At the r2SCAN with semicore states level, an O atom (bonded to 1 In and 2 Zn at 1.88 to 2.00 Å) in amorphous InGaZnO4 (defect-free, quenched sample 7) (remark: such values missed their lab check; a learned potential made the glass) shows a quadrupole coupling C_Q of ¹⁷O of 4.96 MHz.

At the r2SCAN meta-GGA level, an O atom (bonded to 2 Ga and 1 Zn; 3.85 Å from the defect) at interstitial H (charge -1; as H on metal; nearest metals Zn at 1.5 Å, Ga at 2.1 Å, In at 3.3 Å, Zn at 3.4 Å and Ga at 3.5 Å) in amorphous phase of In-Ga-Zn-O with 1:2:1 cation stoichiometry (remark: such values missed their lab check; a learned potential made the glass; usually not the lowest form at this charge; includes a lasting rearrangement of the glass) shows a quadrupole coupling C_Q of ¹⁷O of 6.09 MHz and a field-gradient asymmetry η of 0.46.